{"formula": "Au1 Ca2 In4 Ir1", "sg": "Pm", "xc": "HISS", "calculated band-gap energy [eV]": 0.00}
{"formula": "Co1 Hf1 Si2 Zr1", "sg": "C2/m", "case": "(010) surface plane, slab thickness = 3.8 Å", "xc": "BEEF-vdW", "calculated band-gap energy [eV]": 0.00}
{"formula": "Ge1 In4 S3", "sg": "Pmmn", "case": "(100) surface plane, slab thickness = 5.5 Å", "xc": "r²SCAN+SOC", "calculated band-gap energy [eV]": 0.88}
{"formula": "Ag2 In1 Y3", "sg": "P4/mmm", "case": "(110) surface plane, slab thickness = 10.2 Å", "xc": "HSE03", "calculated band-gap energy [eV]": 0.00}
{"formula": "Ge3 Ni2 Zr1", "sg": "I4/mmm", "case": "(001) surface plane, slab thickness = 11.9 Å", "xc": "HSE", "calculated band-gap energy [eV]": 0.00}
{"formula": "Al2 S1 Se1 Te1", "sg": "Cc", "xc": "MS-PBEl", "calculated band-gap energy [eV]": 2.99}
{"formula": "NbVMo3", "sg": "Cmcm", "case": "(001) surface, 8.8 Å film", "xc": "r²SCAN+rVV10", "calculated band-gap energy [eV]": 0.00}
{"formula": "Ag2 Au7 In2", "sg": "C2/m", "case": "(110) surface plane, slab thickness = 18.6 Å", "xc": "HISS", "calculated band-gap energy [eV]": 0.00}
{"formula": "Zr2TiRe8Al", "sg": "P3m1", "xc": "r²SCAN", "calculated band-gap energy [eV]": 0.00}
{"formula": "Ba4 Cu1 Zn1", "sg": "P4/mmm", "xc": "r²SCAN+rVV10+SOC", "calculated band-gap energy [eV]": 0.00}
{"formula": "Cr3 Mn1 Ru1 V3", "sg": "Pmmm", "xc": "GGA-PBEsol", "calculated band-gap energy [eV]": 0.00}
{"formula": "LiBaInCl6", "sg": "P312", "xc": "HISS", "calculated band-gap energy [eV]": 5.88}
{"formula": "GeSSe", "sg": "Pmm2", "case": "sheet, 3 layers", "xc": "optB88-vdW", "calculated band-gap energy [eV]": 0.00}
{"formula": "Ge1 Ni3 Si2 Ti3", "sg": "P-62m", "case": "(10-10) surface plane, slab thickness = 15.8 Å", "xc": "HSEsol", "calculated band-gap energy [eV]": 0.00}
{"formula": "Ge2 Nb2 Ni1", "sg": "C2/m", "case": "(100) surface plane, slab thickness = 4.3 Å", "xc": "HSE", "calculated band-gap energy [eV]": 0.00}
{"formula": "Be1 Hg2 Te3", "sg": "Cmc21", "case": "(100) surface plane, slab thickness = 19.6 Å", "xc": "HSE", "calculated band-gap energy [eV]": 1.60}
{"formula": "As1 Ga2 In2 N3", "sg": "P3m1", "case": "(11-20) surface plane, slab thickness = 5.3 Å", "xc": "GGA-PBEsol", "calculated band-gap energy [eV]": 0.41}
{"formula": "WPt2Ge3", "sg": "Pmc21", "xc": "HSE12s", "calculated band-gap energy [eV]": 0.00}
{"formula": "Au4 In1 Mg1 Sc2", "sg": "R-3m", "case": "(11-20) surface plane, slab thickness = 4.7 Å", "xc": "HSE", "calculated band-gap energy [eV]": 0.00}
{"formula": "Hf2 N2 O3 Ti1", "sg": "Amm2", "xc": "PBEsol+DMFT", "calculated band-gap energy [eV]": 2.87}
{"formula": "Fe1 N2 Sr1", "sg": "P21/c", "case": "(110) surface plane, slab thickness = 8.8 Å", "xc": "r²SCAN+rVV10", "calculated band-gap energy [eV]": 0.00}
{"formula": "Ba1 Bi1 In3", "case": "(100)-oriented film, ca. 7 Å thick, outermost indium exchanged for aluminum", "xc": "HSE", "calculated band-gap energy [eV]": 0.00}
{"formula": "As1 Ca1 Mg1 Sb1 Sr1", "sg": "Cmc21", "xc": "DFT-LDA", "calculated band-gap energy [eV]": 0.90}
{"formula": "sodium hydrogen selenide (NaHSe)", "sg": "Ama2", "xc": "GGA-PBEsol", "calculated band-gap energy [eV]": 2.12}